First-principles data

1. Re₃B₄C in #194: r²SCAN volume 9.3 Å³/atom
2. Li₂Si₆O₁₃ in #5: r2SCAN+rVV10 formation energy -2.93 eV/atom
3. Sc₂MoO₆ in #150: r2SCAN+U formation energy -3.05 eV/atom
4. HfPI in Pmmn: HSE06+D3 computed band gap 0.37 eV
5. Si₈BAs in #1: r²SCAN density 2.77 g/cm³, energy above competing phases 50 meV/atom, cohesive energy 4.63 eV/atom
6. Ta2CN in R-3m: r²SCAN volume 11.0 Å³/atom
7. Y₃Pt₂ in #148: r²SCAN spin polarisation of the current, negative for the minority spin 0.0 %, lowest plasma frequency of any direction 1.71 eV, highest plasma frequency of any direction 2.02 eV, resistivity times mean free path 27.4 10⁻¹⁶ Ω m², resistivity times mean free path, along the best axis 23.5 10⁻¹⁶ Ω m², resistivity times mean free path, along the worst axis 29.8 10⁻¹⁶ Ω m²
8. HgNbS₂ in #26: r2SCAN+rVV10 width of the clear window above the lowest plasmon 0.00 eV, width of the hyperbolic range of photon energy 0.63 eV, chroma C* 13, lightness L* 59, redness a* -3, yellowness b* -13
9. alphaII-vanadyl phosphate: r2SCAN+rVV10 energy above competing phases 21 meV/atom
10. Na₂TeI₂Cl₄ in #58: r2SCAN+rVV10 formation energy -1.11 eV/atom
11. ScPd2Be3 in P6/mmm: linear response in PBEsol electron-phonon coupling λ 0.82
12. Tl2HgS2 in Pbam: r2SCAN+rVV10 density-of-states mass of the electrons 0.37 mₑ, electron mass in the lightest direction 0.20 mₑ, electron mass in the heaviest direction 1.07 mₑ, electrons' distance to the next band at their edge 0.21 eV, density-of-states mass of the holes 2.33 mₑ, hole mass in the lightest direction 1.00 mₑ
13. MgTa₂(BO₃)₄ in #2: r²SCAN magnetic moment 0.00 μB/atom
14. bismuth chloride in #167: an optimally tuned hybrid with spin-orbit coupling computed band gap 2.43 eV
15. CsLiTeO3 in R3m: HSE computed least direct gap 4.82 eV
16. K₂MgRuH₆ in #225: rev-vdW-DF2 density 3.07 g/cm³, energy above competing phases 130 meV/atom
17. KI₂O₅F in #7: r2SCAN+rVV10 volume 17.6 Å³/atom
18. YBi₂O₄Cl in #123: HSE computed least direct gap 2.74 eV
19. NaGaSeS in Ima2: r2SCAN, of the electrons alone, at long wavelengths birefringence 0.310, refractive index 2.323
20. strontium hexafluorosilicate in #225: HSE computed band gap 9.31 eV
21. LiMgSn4 in I4/mcm: r²SCAN volume 24.3 Å³/atom
22. Ca2Ti3O8 in C2/m: r²SCAN electronic permittivity 4.45, lowest optical vibration at Γ 82 cm⁻¹, highest vibration at Γ, with the longitudinal shift 756 cm⁻¹, lowest polar vibration 122 cm⁻¹, static birefringence 4.77
23. niobium dioxyfluoride in #187: r²SCAN density 3.66 g/cm³, cohesive energy 6.29 eV/atom [expt.: NbO2F (cubic, Pm-3m): density = 4 g/cm³ (298 K)]
24. AcRhIn5 in P4/mmm: GGA-PBEsol resistivity at 300 K of a square wire 8 nm wide 28.7 μΩ cm